Computed values

When a Ga atom (bonded to 5 O; to 4 O without the defect; 2.87 Å from the defect) at interstitial H (charge +1; as a hydroxyl; nearest metals Ga at 2.3 Å, Ga at 2.5 Å, Ga at 2.6 Å, Ga at 2.7 Å and Ga at 2.9 Å) in a-InGaO (In:Ga = 1:5) is calculated with DFT-r2SCAN (remark: not checked against measurements; a learned potential made the glass; without the cell's charged background, about 0.2 eV higher per unit of positive charge; with the core hole its sign may differ), the initial-state Ga 1s binding-energy shift (relative to its element's mean in the defect-free film) is -0.03 eV and the initial-state Ga 1s binding-energy shift (relative to the same atom without the defect) is 0.22 eV.
When a Ga atom (bonded to 5 O; 3.49 Å from the defect) at an O vacancy holding one H (charge +1; as H on metal; the missing O was bonded to 3 Ga and 1 Zn; nearest metals Ga at 1.7 Å, Ga at 2.1 Å, Ga at 2.3 Å, Zn at 2.8 Å and Ga at 3.5 Å) in a-GaZnO (Ga:Zn = 5:1) is calculated with DFT-r2SCAN (remark: not checked against measurements; a learned potential made the glass; without the cell's charged background, about 0.2 eV higher per unit of positive charge; with the core hole its sign may differ), the initial-state Ga 1s binding-energy shift (relative to its element's mean in the defect-free film) is 0.14 eV and the initial-state Ga 1s binding-energy shift (relative to the same atom without the defect) is 0.11 eV.
We ran DFT-r2SCAN on a Ga atom (bonded to 5 O; 2.74 Å from the defect) at interstitial H (charge +1; as a hydroxyl; nearest metals In at 2.5 Å, In at 2.7 Å, Ga at 2.7 Å, In at 2.7 Å and In at 2.9 Å) in a-InGaO (In:Ga = 2:1) (remark: not checked against measurements; a learned potential made the glass; without the cell's charged background, about 0.2 eV higher per unit of positive charge; with the core hole its sign may differ) and found that its initial-state Ga 1s binding-energy shift (relative to its element's mean in the defect-free film) is -0.07 eV and its initial-state Ga 1s binding-energy shift (relative to the same atom without the defect) is 0.13 eV.
When a Ga atom (bonded to 4 O; 3.05 Å from the defect) at an O vacancy with one H 2.5 Å away (charge +1; as H on metal; the missing O was bonded to 3 Ga; the metals nearest to the vacant site are Ga at 1.8 Å, Ga at 2.2 Å, Ga at 2.3 Å, Zn at 2.8 Å and Ga at 3.1 Å) in amorphous indium gallium zinc oxide with an atomic ratio of In:Ga:Zn = 1:4:1 is calculated with DFT-r2SCAN (remark: not checked against measurements; a learned potential made the glass; without the cell's charged background, about 0.2 eV higher per unit of positive charge; with the core hole its sign may differ), the initial-state Ga 1s binding-energy shift (relative to its element's mean in the defect-free film) is 0.07 eV and the initial-state Ga 1s binding-energy shift (relative to the same atom without the defect) is -0.26 eV.